Simulation summary

Within full matrix elements in PBEsol, on HSE06's bands, chalcopyrite magnesium germanium arsenide (carriers: electrons) is found to have an electron mobility from full matrix elements of 3700 cm²/(V s).